When a two-dimensional crystal of monoclinic AlGa2Li3S6 (C2, #5) (layer count 3) is calculated with r2SCAN+D3(BJ)-ATM, the E_vac − E_CBM is 4.42 eV.
When a (110)-oriented 3C-carborundum surface (F-43m, #216) (H-terminated 7.7 Å slab) is calculated with DFT-PBE, the E_vac − E_CBM is 3.04 eV.
When a two-dimensional crystal of AlBN2 is calculated with PBE+D3(BJ), the E_vac − E_CBM is 1.96 eV.
When a (11-20) film of AlN (about 8 Å thick, with In for the outermost Al) is calculated with vdW-DF-cx, the E_vac − E_CBM is 3.96 eV.
When a (11-20)-oriented rhombohedral ordered PbSe0.5Te0.5 surface (R-3m, #166) (slab thickness = 4.4 Å) is calculated with DFT (LDA), the E_vac − E_CBM is 3.75 eV.
When a (10-10)-oriented hexagonal-diamond germanium surface (H-terminated 13.9 Å slab) is calculated with SCAN, the E_vac − E_CBM is 3.74 eV.
We ran DFT-PBE on a (010)-oriented monoclinic KSb surface (P2_1/c, #14) (slab thickness = 10.6 Å) and found that its E_vac − E_CBM is 3.08 eV.
We ran DFT (LDA) on a (11-20)-oriented trigonal AlGaInP3 surface (P3m1, #156) (slab thickness = 7.9 Å) and found that its E_vac − E_CBM is 4.39 eV.
We ran HSE03 on a two-dimensional crystal of rhombohedral hafnium nitride iodide (HfNI) (R-3m, #166) (layer count 2) and found that its E_vac − E_CBM is 3.83 eV.
We ran revPBE on a (11-20)-oriented rhombohedral ordered In0.2Al0.8Sb surface (R3m, #160) (slab thickness = 4.5 Å) and found that its E_vac − E_CBM is 3.36 eV.
When the (010) surface of Na2MnCl4 (Pbam) (6.0 Å film) is calculated with revPBE, the E_vac − E_CBM is 2.92 eV.
We ran MS2 on a (001) slab of orthorhombic bismuth triselenide (Bi2Se3) (Pnma, #62) (slab thickness = 11.4 Å) and found that its E_vac − E_CBM is 4.30 eV.